We ran r2SCAN with half a core hole on an O atom (neighbours Ga at 1.83 Å (which has 3 O), Ga at 1.88 Å (4 O), Zn at 2.01 Å (4 O); 1.74 Å from the defect) at an O vacancy (charge 0; the missing O was bonded to 1 In, 1 Ga and 1 Zn; nearest metals Zn at 2.1 Å, In at 2.3 Å, Ga at 2.5 Å, Ga at 2.6 Å and Zn at 3.2 Å) in amorphous In-Ga-Zn oxide (In:Ga:Zn = 3:2:1) (1 eV broadening, energy scale calibrated to ZnO's measured peak) (remark: not checked against measurements; a learned potential made the glass) and found that its O K-edge XAS peak cross-section (1st of 4 peaks) is 1.08 Mb, its cross section at the 2nd of 4 maxima in the O K-edge NEXAFS is 0.74 Mb, its O K-edge XANES peak cross-section (peak 3 of 4) is 0.61 Mb and its peak absorption cross section σ_peak at the oxygen K edge (4th peak out of 4) is 0.60 Mb. We ran r2SCAN with half a core hole on an O atom (neighbours Ga at 1.84 Å (which has 4 O), Ga at 1.88 Å (3 O), In at 2.07 Å (5 O); 2.97 Å from the defect) at an O vacancy (charge 0; the missing O was bonded to 1 In, 1 Ga and 1 Zn; nearest metals Ga at 1.5 Å, Zn at 1.7 Å, In at 2.3 Å, Zn at 3.0 Å and Zn at 3.2 Å) in low-density a-InGaZnO4 (ρ = 5.24 g/cm³) (1 eV smearing, energy calibration from the experimental ZnO peak position) (remark: not checked against measurements; a learned potential made the glass; the structure isn't a minimum in HSE06) and found that its O K-edge XAS peak cross-section (1st of 3 peaks) is 0.95 Mb, its cross section at the 2nd of 3 maxima in the O K-edge NEXAFS is 1.35 Mb and its O K-edge XANES peak cross-section (peak 3 of 3) is 0.54 Mb. We ran r2SCAN with half a core hole on an O atom (neighbours Ga at 1.90 Å (which has 4 O), In at 2.10 Å (5 O), In at 2.21 Å (5 O)) in amorphous indium-gallium oxide (2:1 In:Ga) (sample 3, generated by quenching, no defect introduced, smeared by 1 eV, energy axis anchored to the peak position measured for ZnO) (remark: not checked against measurements; a learned potential made the glass) and found that its O K-edge XAS peak cross-section (1st of 2 peaks) is 0.89 Mb and its cross section at the 2nd of 2 maxima in the O K-edge NEXAFS is 1.02 Mb. We ran r2SCAN with half a core hole on an O atom (neighbours Ga at 1.91 Å (which has 3 O), Zn at 1.94 Å (4 O), Zn at 2.11 Å (4 O), Zn at 2.13 Å (4 O); 2.37 Å from the defect) at an O vacancy (charge 0; the missing O was bonded to 2 Ga and 1 Zn; nearest metals Ga at 1.4 Å, Ga at 1.5 Å, Zn at 2.1 Å, Zn at 3.1 Å and Ga at 3.1 Å) in amorphous gallium-zinc oxide (2:1 Ga:Zn) (1 eV smearing, energy calibration from the experimental ZnO peak position) (remark: not checked against measurements; a learned potential made the glass) and found that its O K-edge XAS peak cross-section (1st of 2 peaks) is 1.38 Mb and its cross section at the 2nd of 2 maxima in the O K-edge NEXAFS is 0.72 Mb. We ran r2SCAN with half a core hole on an O atom (neighbours Ga at 1.92 Å (which has 4 O), Ga at 1.93 Å (4 O), Zn at 2.08 Å (4 O), Ga at 2.18 Å (5 O)) in amorphous gallium-zinc oxide (1:1 Ga:Zn) (sample 3, generated by quenching, no defect introduced, smeared by 1 eV, energy axis anchored to the peak position measured for ZnO) (remark: not checked against measurements; a learned potential made the glass) and found that its O K-edge XAS peak cross-section (1st of 2 peaks) is 1.80 Mb and its cross section at the 2nd of 2 maxima in the O K-edge NEXAFS is 1.56 Mb. When an O atom (neighbours Ga at 1.81 Å (which has 5 O), Ga at 1.89 Å (5 O), Ga at 1.95 Å (5 O)) in amorphous 1:4:1 indium-gallium-zinc oxide (sample 8, generated by quenching, no defect introduced, smeared by 1 eV, energy axis anchored to the peak position measured for ZnO) is calculated with r2SCAN with a full core hole (remark: not checked against measurements; a learned potential made the glass), the O K-edge XAS peak cross-section (1st of 4 peaks) is 0.88 Mb, the cross section at the 2nd of 4 maxima in the O K-edge NEXAFS is 1.03 Mb, the O K-edge XANES peak cross-section (peak 3 of 4) is 0.80 Mb and the peak absorption cross section σ_peak at the oxygen K edge (4th peak out of 4) is 0.43 Mb.